First-principles data

elementary step cyclo[C(CH2CH2)CHCHCHCH]* → cyclo[C(CH2CH)CHCHCHCH]* + H* on the Ir(100) surface | r2SCAN+rVV10//rev-vdW-DF2 (remark: not checked against measurements) | energy change of the surface reaction, each species adsorbed on its own -0.61 eV
ZrBr2–Br bond-breaking step ZrBr3* → ZrBr2* + Br* on Al-terminated D023-ZrAl3(110) | RPBE//rev-vdW-DF2 (remark: this method puts whole depositions too far uphill) | energy change of the surface reaction, each species adsorbed on its own -0.43 eV
bromine transfer from adsorbed SiBrCl2 to the Si-terminated HfSi(210) surface (b < c < a setting) to form adsorbed SiCl2 | optB88-vdW//rev-vdW-DF2 (remark: not checked against measurements) | energy change of the surface reaction, each species adsorbed on its own -0.31 eV
hydrogenated amorphous silicon, with 10% H (modelled as H12Si108), reaction Si-Si + CH3OH → Si-OCH3 + H-Si of one molecule with one Si-Si bond, mean over 3 typical bonds | r2SCAN+rVV10 (remark: this method missed its lab check on reaction energies; a learned potential made the glass; some cells of the glass have a lower form; many such bonds gave no path; at some sites the attacked bond doesn't fully break; at some sites the search may have missed a lower form) | energy of the product minus that of the free molecule plus the empty glass 1.59 eV